Simulation summary

| formula | space group | case | method | result |
|---|---|---|---|---|
| GeSi2 | Pmna | Al replacing Si (Al_Si) (next to 4 Si), site fraction 1/16 | DFT-r2SCAN | cell length a 3.902 angstrom; unit cell dimension b 11.70 angstrom; length of lattice vector c 5.566 angstrom; ⟨dNN⟩ (dopant site, 4-fold coordination) 2.440 angstrom; per-atom volume change ΔV/V0 1.172 % |
| WAl4 | Cm | Ta replacing W (Ta_W) (10-fold site), site fraction 1/6 | DFT-r2SCAN | cell length a 5.254 angstrom; unit cell dimension b 17.75 angstrom; length of lattice vector c 5.209 angstrom; ⟨dNN⟩ (dopant site, 10-fold coordination) 2.726 angstrom; per-atom volume change ΔV/V0 0.657 % |